Q: What does PBEsol on HSE06 geometries give for an oxygen–nitrogen defect pair (O_i–N_Si) in diamond cubic elemental silicon [Fd-3m] (charge 0, spin 1/2, about C1 symmetry, nucleus: Si with 4 Si at 2.35 to 2.36 Å, 3.74 Å from the atom with the most spin) (remark: the isotropic part lacks core polarization)?
A: The isotropic HFCC of ²⁹Si is -28.2 MHz and the silicon-29 dipolar hyperfine coupling constant (A∥ − A_iso)/2 is -3.87 MHz.